Computed values

Task: estimate the HSE06+D3(BJ) result for a neutral In vacancy in InHS in P-1 (24-atom cell).
Answer: calculated HOMO-LUMO gap 0.000 eV